Crystal, Symmetry, System, Functional, Density of states within about 0.4 eV of the Fermi energy [states/eV per atom]
TiWAl6, C2/m, "neutral W-on-Al antisite (next to 8 Al, 1 Ti and 3 W), 24-atom cell", AM05, 0.489
SrAg2 intermetallic, Imma, "Hf_Sr center, 1 of 8 replaced", optB88-vdW, 0.519